According to r2SCAN+rVV10, Ca₆N (space group R3̄) has a density of 1.79 g/cm3, an energy relative to competing phases of 39 meV atom⁻¹, an E_coh per atom of 2.94 eV/atom and an electronic density of states at the Fermi level N(EF) of 0.78 per eV per atom. According to r2SCAN, Sr₂MgWO₆ (space group C2/m) has a density of 6.43 g/cm3, an energy relative to competing phases of -55 meV atom⁻¹ and an E_coh per atom of 6.05 eV/atom. At the r2SCAN level, YbPt (space group Pnma) shows a density of 14.07 g/cm3, an energy relative to competing phases of 7 meV atom⁻¹, an E_coh per atom of 5.05 eV/atom and an electronic density of states at the Fermi level N(EF) of 2.19 per eV per atom. According to r2SCAN, AgAuCl₄ (space group P2₁/c) has a density of 5.03 g/cm3, an energy relative to competing phases of 32 meV atom⁻¹ and an E_coh per atom of 2.39 eV/atom.